GGA-PBE predicts that TaGeSi (I4mm) (+1.5% biaxial strain in the (001) plane) has a mean atomic volume of 16.0 Å³/atom.

r²SCAN gives CdGa2Bi2 (Cmmm) a mean atomic volume of 26.8 Å³/atom.